Computed values

With HSE06 on r²SCAN geometries, we obtain for an In atom (bonded to 5 O and 1 H; to 5 O without the defect; 2.04 Å from the defect) at an O vacancy holding two H (charge 0; as two H on metals; the missing O was bonded to 2 In and 1 Ga; nearest metals Ga at 1.7 Å, In at 2.0 Å, In at 2.4 Å, Ga at 3.3 Å and Zn at 3.8 Å) in amorphous InGaZnO4 of low density (4.75 g/cm³) (remark: such values missed their lab check, which had only other elements; a learned potential made the glass; the sign means little, as η is near 1) a quadrupole coupling C_Q of ¹¹⁵In of 150 MHz.